* diffusion of V_Ni along the Σ3 (111) symmetric tilt grain boundary with a [1-10] tilt axis in CsCl-type NiAl: DFT (PBEsol) (remark: not checked against measurements) energy change on moving the defect from bulk NiAl to the boundary (negative if energetically favourable) -0.19 eV